We ran r2SCAN on a Ga atom (bonded to 5 O and 1 H; to 6 O without the defect; 2.11 Å from the defect) at an O vacancy holding one H (charge +1; as H on metal; the missing O was bonded to 1 In and 3 Ga; nearest metals Ga at 1.9 Å, Ga at 2.1 Å, Ga at 2.5 Å, In at 2.5 Å and Ga at 3.2 Å) in non-crystalline In–Ga–Zn oxide with [In]:[Ga]:[Zn] = 1:4:1 (remark: such values missed their lab check; a learned potential made the glass) and found that its ⁷¹Ga quadrupolar coupling constant C_Q is -14.9 MHz and its EFG asymmetry parameter η is 0.54. When a Ga atom (bonded to 4 O; 2.91 Å from the defect) at interstitial H (charge -1; as H on metal; nearest metals In at 1.8 Å, Ga at 2.5 Å, Ga at 2.7 Å, Ga at 2.9 Å and Ga at 3.0 Å) in amorphous In-Ga oxide (In:Ga = 1:5) is calculated with HSE06 on r2SCAN geometries (remark: such values missed their lab check; a learned potential made the glass; usually not the lowest form at this charge), the ⁷¹Ga quadrupolar coupling constant C_Q is 11.2 MHz. When a Ga atom (neighbours O at 1.88, 1.92, 1.93, 1.94 and 1.97 Å; nearest metal Ga at 2.79 Å; 2.29 Å from the defect) at interstitial H (charge +1; as a hydroxyl; nearest metals Ga at 2.3 Å, Ga at 2.3 Å, Ga at 2.5 Å, Ga at 3.3 Å and Ga at 3.3 Å) in amorphous Ga-Zn mixed oxide with a molar Ga-to-Zn ratio of 5:1 is calculated with LAK on r2SCAN geometries (remark: such values missed their lab check; a learned potential made the glass), the ⁷¹Ga quadrupolar coupling constant C_Q is 24.7 MHz and the EFG asymmetry parameter η is 0.48. When a Ga atom (bonded to 5 O; to 4 O without the defect; 3.47 Å from the defect) at an O vacancy (charge +2; the missing O was bonded to 2 In, 1 Ga and 1 Zn; nearest metals Ga at 2.1 Å, In at 2.3 Å, Zn at 2.6 Å, In at 3.1 Å and Zn at 3.3 Å) in amorphous In-Ga-Zn oxide (In:Ga:Zn = 1:2:1) is calculated with r2SCAN (remark: such values missed their lab check; a learned potential made the glass), the ⁷¹Ga quadrupolar coupling constant C_Q is 14.0 MHz and the EFG asymmetry parameter η is 0.60. When a Ga atom (bonded to 4 O at 1.83 to 1.88 Å) (the lower in coupling of 2 such) in amorphous Ga-Zn oxide (Ga:Zn = 2:1) (defect-free, quenched sample 8) is calculated with r2SCAN with semicore states (remark: such values missed their lab check; a learned potential made the glass), the ⁷¹Ga quadrupolar coupling constant C_Q is 10.8 MHz. When a Ga atom (bonded to 4 O; 3.50 Å from the defect) (the lower in coupling of 2 such) at an O vacancy holding two H (charge +2; as one H on metal and a hydroxyl; the missing O was bonded to 2 In and 1 Ga; nearest metals Ga at 1.9 Å, In at 2.7 Å, Ga at 3.0 Å, Ga at 3.2 Å and In at 3.4 Å) in amorphous In-Ga mixed oxide with a molar In-to-Ga ratio of 1:2 is calculated with HSE06 on r2SCAN geometries (remark: such values missed their lab check; a learned potential made the glass), the ⁷¹Ga quadrupolar coupling constant C_Q is 18.0 MHz. When a Ga atom (bonded to 5 O; 3.51 Å from the defect) at interstitial H (charge +1; as a hydroxyl; nearest metals Ga at 2.4 Å, Ga at 2.5 Å, Ga at 2.7 Å, Ga at 3.0 Å and Ga at 3.5 Å) in amorphous Ga2O3 is calculated with r2SCAN (remark: such values missed their lab check; a learned potential made the glass; includes a lasting rearrangement of the glass), the ⁷¹Ga quadrupolar coupling constant C_Q is 21.5 MHz and the EFG asymmetry parameter η is 0.73. We ran HSE06 on r2SCAN geometries on a Ga atom (bonded to 4 O; 3.27 Å from the defect) at an O vacancy holding two H (charge 0; as two H on metals; the missing O was bonded to 1 In and 2 Ga; nearest metals In at 1.9 Å, Ga at 2.0 Å, Ga at 2.5 Å, Ga at 3.2 Å and Ga at 3.6 Å) in amorphous In-Ga-Zn oxide (In:Ga:Zn = 2:3:1) (remark: such values missed their lab check; a learned potential made the glass; includes a lasting rearrangement of the glass) and found that its ⁷¹Ga quadrupolar coupling constant C_Q is 21.3 MHz.